Mg5ZnO6 (space group R32) by PET-OMat-S (machine-learned potential) -> volume per atom 11.5 Å^3/atom